DFT results

Compound  Symmetry  Case  Theory  Remark  Result
GaGeN₂Ti₄  P6̄m2  -  SOGGA11  -  V/N 13.3 Å^3/atom
lead tetrafluoride (PbF₄)  Fdd2  cell parameters taken from ZrF₄  PBEsol  -  softest optical mode frequency at q = 0 (negative if unstable) 15.75 cm-1; mean high-frequency relative permittivity 2.909; polarization-averaged long-wavelength refractive index 1.706
BeZn₅Se₆ (beryllium zinc selenide)  P3m1  -  PBEsol  -  bulk modulus B 67 GPa
BiF₆NO₂  Cmmm  pressurized to 6 GPa  PBEsol+D3(BJ)  -  V/N 11.8 Å^3/atom
Cl₅IIn₂Pb  P1  -  PBEsol  doubtful  hole effective mass (harmonic mean over directions) 1.699 mₑ
As₂BrIZn₄  I4̄  +0.8% (100) biaxial strain  PBEsol  doubtful  ε(0) 14.6
CaMgInZn3  I4/mmm  -  HSE06  doubtful: the cell and its end members may not have kept one structure  enthalpy of mixing ΔH_mix from the P4/mmm end members CaMg₂Zn₃ and CaIn₂Zn₃ -9.635 meV/atom
SnTeS4  P2/m  -  BEEF-vdW  -  theoretical lowest direct band-gap energy E_dir 1.224 eV
ScIn2N3  P3m1  -1% biaxial strain in the (0001) plane  LAK  -  theoretical bandgap energy 1.32 eV
Br₂Cl₄Rb₂Zr  I4/mmm  cell parameters taken from Rb₂TiCl₄Br₂  PBEsol  -  ε(0) 8.4
Al2GaPO7  Cm  -  HSE06  doubtful: it includes the strain energy of another functional's geometry  enthalpy of mixing ΔH_mix from the R3m end members Al₃PO₇ and Ga₃PO₇ 2.761 meV/atom
ZrInSe (zirconium indium selenide)  P4/nmm  -  HISS  -  theoretical bandgap energy 0.00 eV
Sr₂Cu₃Ge (strontium copper germanide)  R3̄m  -  r2SCAN  -  density of states within about 0.2 eV of the Fermi energy 0.455 states/eV per atom; orientationally averaged unscreened plasma frequency 4.838 eV; in-plane Drude plasma frequency 4.272 eV; c-axis Drude plasma frequency 5.806 eV; orientationally averaged ρλ figure of merit 13.98 10⁻¹⁶ Ω m²; product of resistivity and electron mean free path in the ab plane 17.29 10⁻¹⁶ Ω m²
KIn₃Br₄ (potassium indium bromide)  Cmmm  -  r²SCAN+SOC  doubtful  electron effective mass m* 0.32 mₑ
intermetallic Ba₃La  P6̄m2  cell parameters taken from Ba₃Sr  HSE06  -  density of states within about 0.2 eV of the Fermi energy 1.789 states/eV per atom
AsBr₃Sb₂Sr₆  C2/m  -  PET-OMat-S+D3(BJ) (machine-learned potential)  -  ΔE_f -1.61 eV per atom